DFT results

4H-SiC, W substitutional on Si, 4H polytype, charge -1, spin 3/2, on the hexagonal site of Si, about C3v symmetry, nucleus: Si with 4 C at 1.85 to 1.90 Å, 3.11 Å from the atom with the most spin, mean of 6 alike by HSE06 hybrid DFT => ∫(ρ↑ − ρ↓) dV over the atom's Voronoi cell 0.036 electrons, s-orbital spin population in the atom's PAW sphere 0.006 electrons, N_p↑ − N_p↓ in the atom's PAW sphere 0.011 electrons, d-orbital spin population in the atom's PAW sphere 0.003 electrons